Crystal, System, Functional, Remark, Change in adsorption energy from the clean surface (positive if weaker) [eV]
Cu(acac)2 adsorbed on Al-terminated θ-CuAl2(001) precovered with 5.5 C2H5 per nm², "1.83 nm² cell, acac: acetylacetonate", r²SCAN+rVV10//rev-vdW-DF2, "the same calculation in rev-vdW-DF2 missed its lab check on clean surfaces; the surface itself rearranges; the layer rearranges into a higher form than its reference, and a lower one may exist; an adsorbed state may be short-lived; it may split as it lands; the clean surface was searched harder than the layer", 3.52
CO₂ adsorbed on Ni-terminated δ-Ni₂Si(100) (axes b < a < c) precovered with 5.7 CO per nm², lateral cell area: 1.05 nm², rev-vdW-DF2, this method missed its lab check on clean surfaces; it binds differently on the clean surface, 0.17